Computed values

Crystal; Symmetry; Case; Theory; Remark; Result
RuFeCoGa; No. 216; -; r2SCAN+SOC; -; "density of states within about 0.4 eV of the Fermi level 0.593 states/eV per atom; largest spin moment on one atom 3.024 μB; largest orbital moment on one atom, in size 0.055 μB"
δ-molybdenum mononitride; No. 186; Ag_{Mo} defect (site 1 of 2), site fraction 1/16; WC; -; density of states within about 0.4 eV of the Fermi level 0.418 states/eV per atom
Mn₃Fe₂Si₃; No. 193; Cd_{Mn} defect, site fraction 1/12; DFT (PBEsol); -; "density of states within about 0.4 eV of the Fermi level 0.966 states/eV per atom; spin polarisation near the Fermi level -13.06 %; net spin moment of the cell 25.18 μB; largest spin moment on one atom 2.452 μB"
ordered Sn₀.₁Ge₀.₉; No. 119; -; r2SCAN meta-GGA; -; density of states within about 0.4 eV of the Fermi level 0.030 states/eV per atom
Au₆In₂Sn; No. 12; In_{Au}× defect (next to 5 Au, 4 In and 1 Sn), supercell of 27 atoms; BEEF-vdW; -; density of states within about 0.4 eV of the Fermi level 0.333 states/eV per atom
TaNb₄CN₄; No. 107; -; DFT (PBEsol); doubtful: the average over energy may be far from the value at the Fermi level itself, and can even change the other way; density of states within about 0.4 eV of the Fermi level 0.403 states/eV per atom
HfRh₆Si₄; No. 187; V_{Si}× defect (9-fold site), supercell of 33 atoms; r2SCAN+SOC; -; density of states within about 0.4 eV of the Fermi level 0.434 states/eV per atom
NiGa₅; No. 140; Cu_{Ni} defect, site fraction 1/4; DFT-LDA; doubtful; density of states within about 0.4 eV of the Fermi level 0.240 states/eV per atom